First-principles data

Q: What does r2SCAN+rVV10 give for HF-adsorbed bixbyite Y₂O₃(111) (6.2 HF/nm², initially bare) (lateral cell area of 1.94 nm²) (remark: a rebuilt layer, which a real surface needn't reach)?
A: The mean Bader charge (added H bonded to 1 O) is 0.58 e and the mean H-O bond length (added H bonded to 1 O) is 0.965 Å.

Q: What does optB86b-vdW on r2SCAN geometries give for vacancy-mediated migration of Ni in TiSi₂ (space group Fddd) (substitutional on the Si site, paired with V_Si, lattice parameters a < b < c) (remark: not checked against measurements)?
A: The solute-vacancy binding energy (positive if they attract) is 0.39 eV.

Task: estimate the HSE06 + Boltzmann transport with a constant relaxation time result for CaPdSi (space group P2₁/c) (r2SCAN cell and atomic positions, with c > a > b) (remark: the same calculation in r2SCAN missed its lab check on Hall coefficients for a constant mean free path; a component's sign depends on the scattering that is assumed).
Answer: ordinary weak-field Hall coefficient at 295 K (negative if electron-like) (averaged over directions) 7.02 ×10⁻¹⁰ m³/C

Q: What does LAK on r2SCAN geometries give for a Ga atom (neighbours O at 1.82, 1.84, 1.85 and 1.85 Å; nearest metal Ga at 3.09 Å; 3.67 Å from the defect) at an O vacancy holding one H (charge 0; as H on metal; the missing O was bonded to 3 Ga; nearest metals Ga at 1.6 Å, Ga at 1.8 Å, Ga at 2.3 Å, Ga at 3.4 Å and Ga at 3.5 Å) in amorphous Ga-Zn mixed oxide with a molar Ga-to-Zn ratio of 5:1 (remark: not checked against measurements; a learned potential made the glass; the isotropic part lacks core polarization; this form is never the stable one in HSE06)?
A: The isotropic ⁶⁹Ga hyperfine coupling is 48.2 MHz, the principal ⁶⁹Ga hyperfine value (smallest in size) is 45.6 MHz, the principal ⁶⁹Ga hyperfine value (middle in size) is 45.9 MHz and the principal ⁶⁹Ga hyperfine value (largest in size) is 53.2 MHz.

Task: estimate the rev-vdW-DF2 result for CH₂CO(ads) on CoSi₂(111) with Si termination (remark: this method missed its lab check).
Answer: adsorption energy (negative if bound) -1.72 eV and formation energy (against CH4(g), H2O(g) and H2(g)) 2.15 eV

Q: What does ωB97M-V//r2SCAN+rVV10 give for the ligand transfer F* + SiHCl(CH3)2 → H* + SiFCl(CH3)2, which hands H to a top Zn atom (originally bonded to 4 F and 1 O) on fluorinated wz-ZnO(10-10), 11.9 F nm⁻² (lateral cell area of 1.34 nm²) (remark: r2SCAN+rVV10 missed its lab check on barriers; other bonds change too; the surface is metastable, as it has a lower form)?
A: The activation barrier (from the adsorbed state) is 0.64 eV, the transition-state energy (relative to the separated reactants) is 0.05 eV, the reverse barrier (from the adsorbed products) is 0.93 eV and the overall barrier (largest rise from any state to a later one, desorption included) is 0.83 eV.

Task: estimate the ωB97X-D3(BJ) result for the gas-phase silylation RuOF4 + Si2H6 → RuO(SiH3)F3 + SiH3F.
Answer: Si-F distance (new bond in the second product) 1.61 Å, Si-F Mayer bond order (new bond in the second product) 1.06 and Hirshfeld charge on the Si in the second product 0.43 e

Q: What does r2SCAN+rVV10//rev-vdW-DF2 give for MoOCl₄ adsorbed on Mo(110) with an Cl precoverage of 8.0 nm⁻² (simulation cell of 1.12 nm² in the surface plane) (remark: the same calculation in rev-vdW-DF2 missed its lab check on clean surfaces; the layer rearranges into a higher form than its reference, and a lower one may exist; an adsorbed state may be short-lived; it may split as it lands; it binds differently on the clean surface)?
A: The change in adsorption energy from the clean surface (positive if weaker) is 4.76 eV.